Computed values

Q: What does r2SCAN ΔSCF on r2SCAN+rVV10 geometries give for a Cl atom (bonded to Si, and to Ti of the surface) of intact adsorbed SiMe3Cl on clean TiN(100) slab (adsorbed at an areal density of 0.86/nm²) (remark: not checked against measurements; at best metastable, as a reacted form is lower)?
A: The initial-state part of the Cl 2p3/2 shift (relative to Cl bonded to Si in gaseous SiMe3Cl, after adding the adsorbate-free surface's work function) is 0.85 eV.

Q: What does r2SCAN ΔSCF on r2SCAN+rVV10 geometries give for a Cl atom (in Cl3Si; bonded to Si; one of 2 alike) of reacted Si2Cl6 (split into Cl2Si (on Ir and O), Cl3OSi (with O from the slab, on Ir) and Cl (on Ir)) on Ir(111), with a quarter layer of O in fcc hollows (2×2) (coverage 0.98 per nm²) (remark: not checked against measurements; other products may be lower)?
A: The Cl 2p3/2 initial-state shift vs. Si-bound Cl in Si2Cl6(g), adsorbate-free surface work function added is 0.41 eV.

Q: What does r2SCAN ΔSCF on r2SCAN+rVV10 geometries give for a Cl atom (in Cl3Hf; bonded to Hf; one of 3 alike) of the adsorbed product of the step Si-H* + HfCl4 → Si-HfCl3* + HCl on Si(100)-(2×1), with one H on each dimer atom (coverage 0.85 per nm²) (remark: not checked against measurements; the product may have lower forms)?
A: The initial-state part of BE(Cl 2p3/2) − BE(2p3/2 of Hf-bonded Cl in HfCl4 gas) is -0.15 eV.

Task: estimate the r2SCAN ΔSCF on r2SCAN+rVV10 geometries result for a Cl atom (bonded to Mo; one of 3 alike) of intact adsorbed MoOCl4 on hydroxylated α-Al2O3(0001) (15.3 bridging OH/nm²) (adsorbed at an areal density of 0.73/nm²) (remark: not checked against measurements; a bond of the surface opens).
Answer: initial-state part of BE(Cl 2p3/2) − BE(2p3/2 of Mo-bonded Cl in MoOCl4 gas) -1.74 eV

Task: estimate the r2SCAN ΔSCF on r2SCAN+rVV10 geometries result for a Cl atom (in Cl5Si2; bonded to Si; one of 5 alike) of reacted Si2Cl6 (split into Cl5Si2 (on Co) and Cl (on Co and Si)) on bare CoSi2(111), ending in a Si-Co-Si trilayer (coverage 0.91 per nm²) (remark: not checked against measurements; other products may be lower).
Answer: Cl 2p3/2 initial-state shift vs. Si-bound Cl in Si2Cl6(g), adsorbate-free surface work function added -0.61 eV